Compound, Symmetry, System, Method, Remark, Overall reaction energy per atom removed [eV]
"fluorinated alpha-Al2O3(0001), 15.3 F/nm²", -, "reaction Al* + 3 F* + H2O(g) → Al vacancy + AlF2(OH)(g) + HF(g) at a top Al atom (originally bonded to 3 O and 3 F), 1.37 nm² cell", r2SCAN+rVV10, this method missed its lab check on which materials etch, 5.31
SrF2(111), -, "reaction Sr* + 2 F* + Al(CH3)3(g) → Sr vacancy + SrF(CH3)(g) + AlF(CH3)2(g) at a top Sr atom (originally bonded to 7 F), 1.29 nm² cell", RPBE//r2SCAN+rVV10, r2SCAN+rVV10 missed its lab check on which materials etch, 5.65
"fluorinated monoclinic HfO2(-111), with 18.3 F per nm²", -, "reaction Hf* + 4 F* + 3 CH3COOH(g) → Hf vacancy + HfF(CH3COO)3(g) + 3 HF(g) at a top Hf atom (originally bonded to already come out onto the surface, 6.3 Å from its site, and has 6 F), in a rebuilt form of the surface, 1.31 nm² cell", HSE06-D3(BJ)//r2SCAN+rVV10, "r2SCAN+rVV10 missed its lab check on which materials etch; the surface has many rebuilt forms, and lower ones may exist; the surface is metastable, as it has a lower form", 2.81
(111)-oriented bixbyite In2O3 with a clean surface, -, "reaction In* + 3 HCl(g) + PMe3(g) → In vacancy holding 3 H + InCl3(PMe3)(g) at a top In atom (originally bonded to 5 O), 1.78 nm² cell", HSE06-D3(BJ)//r2SCAN+rVV10, not checked against measurements; the last uptake includes an O atom's return to its site, -3.06
"wurtzite-type ZnO(10-10), clean surface", -, "reaction Zn* + 2 CH3COOH(g) → Zn vacancy holding 2 H + Zn(CH3COO)2(g) at a top Zn atom (originally bonded to 3 O), 1.34 nm² cell", ωB97M-V//r2SCAN+rVV10, r2SCAN+rVV10 missed its lab check on which materials etch, -0.43
solid SnO2, P42/mnm, etch reaction SnO2(s) + 4 Hacac(g) → Sn(acac)4(g) + 2 H2O(g), RPBE//r2SCAN+rVV10, only r2SCAN+rVV10 has a lab check's verdict, 1.73
solid YF3, Pnma, "etch reaction YF3(s) + 2 H(Me2amd)(g) → YF(Me2amd)2(g) + 2 HF(g) (Me2amd = N,N'-dimethylacetamidinate)", RPBE//r2SCAN+rVV10, only r2SCAN+rVV10 has a lab check's verdict, 3.43
solid LaF3, P-3c1, etch reaction LaF3(s) + 2 NH3(g) → LaF3(NH3)2(g), rev-vdW-DF2//r2SCAN+rVV10, only r2SCAN+rVV10 has a lab check's verdict, 2.27
non-crystalline AlF3, -, "reaction Al* + 3 F* + 2 HI(g) → Al vacancy + AlFI2(g) + 2 HF(g) at a top Al atom (originally bonded to 5 F), 1.39 nm² cell", rev-vdW-DF2//r2SCAN+rVV10, r2SCAN+rVV10 missed its lab check on which materials etch; one site of one small amorphous model, 4.37
fluorinated anatase TiO2(101) at 10.3 F/nm², -, "reaction Ti* + 4 F* + Al(CH3)3(g) → Ti vacancy + TiF3(CH3)(g) + AlF(CH3)2(g) at a top Ti atom (originally bonded to 4 O and 2 F), 1.16 nm² cell", rev-vdW-DF2//r2SCAN+rVV10, r2SCAN+rVV10 missed its lab check on which materials etch, 2.82
NiCl2(10-14), -, "reaction Ni* + 2 Cl* + CH4(g) → Ni vacancy + NiCl(CH3)(g) + HCl(g) at a top Ni atom (originally bonded to 5 Cl), 1.44 nm² cell", HSE06-D3(BJ)//r2SCAN+rVV10, r2SCAN+rVV10 missed its lab check on which materials etch, 5.10
fluorinated (-111) facet of m-ZrO2 carrying 18.0 F per square nanometre, -, "reaction Zr* + 4 F* + 3 Ga(NMe2)3(g) → Zr vacancy + ZrF(NMe2)3(g) + 3 GaF(NMe2)2(g) at a top Zr atom (originally bonded to already come out onto the surface, 6.4 Å from its site, and has 6 F), in a rebuilt form of the surface, 1.33 nm² cell", r2SCAN+rVV10, "this method missed its lab check on which materials etch; the surface has many rebuilt forms, and lower ones may exist; the surface is metastable, as it has a lower form", 3.87
(100) facet of HfF4, -, "reaction Hf* + 4 F* + 2 Ga(NMe2)3(g) → Hf vacancy + HfF2(NMe2)2(g) + 2 GaF(NMe2)2(g) at a top Hf atom (originally bonded to 6 F), 1.52 nm² cell", r2SCAN+rVV10, this method missed its lab check on which materials etch, 4.43
SnF4(001), -, "reaction Sn* + 4 F* + HNMe2(g) → Sn vacancy + SnF3(NMe2)(g) + HF(g) at a top Sn atom (originally bonded to 6 F), 1.65 nm² cell", HSE06-D3(BJ)//r2SCAN+rVV10, r2SCAN+rVV10 missed its lab check on which materials etch, 4.29
non-crystalline AlOF, -, "reaction Al* + 3 F* + 3 H2(g) → Al vacancy + AlH3(g) + 3 HF(g) at a top Al atom (originally bonded to 4 F and 2 O), in a rebuilt form of the surface, 1.39 nm² cell", ωB97M-V//r2SCAN+rVV10, r2SCAN+rVV10 missed its lab check on which materials etch; one site of one small amorphous model, 10.45
ScF3(100) at its fivefold site, -, "reaction Sc* + 3 F* + 3 HI(g) → Sc vacancy + ScI3(g) + 3 HF(g) at a top Sc atom (originally bonded to 5 F), 1.62 nm² cell", RPBE//r2SCAN+rVV10, r2SCAN+rVV10 missed its lab check on which materials etch; the vacancy's form may be peculiar to r2SCAN+rVV10, 5.41
GaF3(01-12) at its fivefold site, -, "reaction Ga* + 3 F* + SiI4(g) → Ga vacancy + GaF2I(g) + SiFI3(g) at a top Ga atom (originally bonded to 5 F), 2.01 nm² cell", ωB97M-V//r2SCAN+rVV10, r2SCAN+rVV10 missed its lab check on which materials etch, 3.33
Rh(111) with an adatom, -, "reaction Rh* + 3 Hhfac(g) → Rh(hfac)3(g) + 1.5 H2(g) at the added Rh atom (originally bonded to 3 Rh), 1.55 nm² cell", RPBE//r2SCAN+rVV10, not checked against measurements; its electronic state is in doubt; r2SCAN+rVV10's magnetism here may be an artefact, -0.24
amorphous HfF4, -, "reaction Hf* + 4 F* + 3 H2(g) → Hf vacancy + HfH3F(g) + 3 HF(g) at a top Hf atom (originally bonded to 6 F), 1.39 nm² cell", HSE06-D3(BJ)//r2SCAN+rVV10, r2SCAN+rVV10 missed its lab check on which materials etch; one site of one small amorphous model, 9.11
solid CoCl2, R-3m, etch reaction CoCl2(s) + 2 PEt3(g) → CoCl2(PEt3)2(g), RPBE//r2SCAN+rVV10, only r2SCAN+rVV10 has a lab check's verdict; another spin state is close in energy, -1.26
fluorinated β-Ga2O3(010) with 11.6×10¹⁴ F/cm², -, "reaction Ga* + 3 F* + 2 HCOOH(g) → Ga vacancy + GaF(HCOO)2(g) + 2 HF(g) at a top Ga atom (originally bonded to 3 F and 2 O), 1.37 nm² cell", rev-vdW-DF2//r2SCAN+rVV10, "r2SCAN+rVV10 missed its lab check on which materials etch; the surface is metastable, as it has a lower form", 3.51
LiF(100), -, "reaction Li* + F* + NMe3(g) → Li vacancy + LiF(NMe3)(g) at a top Li atom (originally bonded to 5 F), 1.18 nm² cell", rev-vdW-DF2//r2SCAN+rVV10, not checked against measurements, 2.97
bulk MgCl2, R-3m, etch reaction MgCl2(s) + CF3COOH(g) → MgCl(CF3COO)(g) + HCl(g), RPBE//r2SCAN+rVV10, only r2SCAN+rVV10 has a lab check's verdict, 1.38
β-ZrF4(100) surface, -, "reaction Zr* + 4 F* + THF(g) → Zr vacancy + ZrF4(THF)(g) at a top Zr atom (originally bonded to 6 F), 1.54 nm² cell", ωB97M-V//r2SCAN+rVV10, not checked against measurements, 2.45
amorphous HfOF2, -, "reaction Hf* + 4 F* + 4 CH4(g) → Hf vacancy + Hf(CH3)4(g) + 4 HF(g) at a top Hf atom (originally bonded to 6 F), 1.39 nm² cell", r2SCAN+rVV10, this method missed its lab check on which materials etch; one site of one small amorphous model, 12.81
(111) facet of CdF2, -, "reaction Cd* + 2 F* + Al(CH3)3(g) → Cd vacancy + CdF(CH3)(g) + AlF(CH3)2(g) at a top Cd atom (originally bonded to 7 F), 1.50 nm² cell", RPBE//r2SCAN+rVV10, r2SCAN+rVV10 missed its lab check on which materials etch, 0.80
bulk Co, P63/mmc, etch reaction Co(s) + 2 Hacac(g) → Co(acac)2(g) + H2(g), rev-vdW-DF2//r2SCAN+rVV10, only r2SCAN+rVV10 has a lab check's verdict; another spin state is close in energy, 1.15
bulk Cu, Fm-3m, etch reaction Cu(s) + HI(g) + PMe3(g) → CuI(PMe3)(g) + 0.5 H2(g), r2SCAN+rVV10, -, -0.47
solid CuCl2, C2/m, etch reaction CuCl2(s) + 2 CO(g) → CuCl2(CO)2(g), RPBE//r2SCAN+rVV10, only r2SCAN+rVV10 has a lab check's verdict, -0.07
(110) facet of NiF2, -, "reaction Ni* + 2 F* + Al(CH3)3(g) → Ni vacancy + NiF(CH3)(g) + AlF(CH3)2(g) at a top Ni atom (originally bonded to 5 F), 1.20 nm² cell", HSE06-D3(BJ)//r2SCAN+rVV10, r2SCAN+rVV10 missed its lab check on which materials etch, 4.33